We ran DFT (PBEsol) on Mg2AsN3 [Cmc21, No. 36] and found that its bulk elastic modulus is 135 GPa.
When Sc2Pt2BiSb [P-4m2, No. 115] is calculated with DFT (PBEsol) (remark: doubtful: the gap is so narrow that the bands may be crossed or inverted), the calculated energy band gap is 0.1 eV.